Computed values

Crystal  Space group  Case  Theory  Total energy with respect to the P3m1 configuration with 30% unlike-atom pairs [meV atom⁻¹]
Sn5S7Se3  P3m1  P3m1 order with 10% unlike pairs  PET-MAD-S 1.6+D3(BJ) (machine-learned potential)  -1.704